r2SCAN predicts that BAs (F-43m) with Zn on 3.12% of the B sites (1.1×10²¹ cm⁻³) (periodic array of neutral dopants, at the undoped r2SCAN lattice, no spin-orbit coupling) (remark: not checked against measurements) has a Fermi level below the valence band edge of 0.352 eV and a Fermi level below the conduction band edge of 1.551 eV.
HSE06 on r2SCAN geometries predicts that Ge (Fd-3m) with Zn on 3.12% of the Ge sites (1.4×10²¹ cm⁻³) (periodic array of neutral dopants, at the undoped r2SCAN lattice, no spin-orbit coupling, conduction band edge taken at L) (remark: not checked against measurements; the Fermi level is uncertain) has a Fermi level below the valence band edge of 0.800 eV and a Fermi level below the conduction band edge of 1.332 eV.
r2SCAN on r2SCAN+rVV10 geometries gives Ta-doped 2H-MoTe2 (P63/mmc) with 4.17% of Mo sites substituted (5.4×10²⁰ cm⁻³) (bulk layered crystal, periodic array of neutral dopants, at the undoped r2SCAN+rVV10 lattice, no spin-orbit coupling) (remark: not checked against measurements) a Fermi level below the valence band edge (undoped host with as many holes in rigid bands) of 0.139 eV and a density of states at the Fermi level (undoped host with as many holes in rigid bands) of 8.1e+21 per eV per cm³.
r2SCAN gives Si3Ge (P-4m2) at a substitutional Tl doping level of 1.5×10²¹/cm³ (12.5% of Ge positions) (ordered alloy, periodic array of neutral dopants, at the undoped r2SCAN lattice, no spin-orbit coupling) (remark: not checked against measurements) a Fermi level below the valence band edge (undoped host with as many holes in rigid bands) of 0.430 eV and a density of states at the Fermi level (undoped host with as many holes in rigid bands) of 5.9e+21 per eV per cm³.
HSE06 on r2SCAN geometries predicts that diamond-cubic Si (Fd-3m) with 3.12% of its atoms replaced by Zn (1.5×10²¹ cm⁻³) (periodic array of neutral dopants, at the undoped r2SCAN lattice, no spin-orbit coupling) (remark: not checked against measurements) has a Fermi level below the valence band edge (undoped host with as many holes in rigid bands) of 0.602 eV and a density of states at the Fermi level (undoped host with as many holes in rigid bands) of 8.6e+21 per eV per cm³.
TASK on r2SCAN geometries gives Na-doped CdTe (F-43m, 9.0×10²⁰ cm⁻³, 6.25% of Cd sites substituted) (periodic array of neutral dopants, at the undoped r2SCAN+rVV10 lattice, no spin-orbit coupling) (remark: not checked against measurements) a Fermi level below the valence band edge of 0.175 eV and a Fermi level below the conduction band edge of 2.303 eV.
HSE06 on r2SCAN geometries predicts that Li-doped ZnSe (F-43m, 6.9×10²⁰ cm⁻³, 3.12% of Zn sites substituted) (periodic array of neutral dopants, at the undoped r2SCAN lattice, no spin-orbit coupling) (remark: not checked against measurements) has a Fermi level below the valence band edge (undoped host with as many holes in rigid bands) of 0.147 eV and a density of states at the Fermi level (undoped host with as many holes in rigid bands) of 7.1e+21 per eV per cm³.
TASK on r2SCAN geometries predicts that germanium (space group Fd-3m) substitutionally doped with beryllium to 6.8×10²⁰ atoms/cm³ (1.56 atomic percent) (periodic array of neutral dopants, at the undoped r2SCAN lattice, no spin-orbit coupling, conduction band edge taken at L) (remark: not checked against measurements) has a Fermi level below the valence band edge (undoped host with as many holes in rigid bands) of 0.543 eV and a density of states at the Fermi level (undoped host with as many holes in rigid bands) of 4.4e+21 per eV per cm³.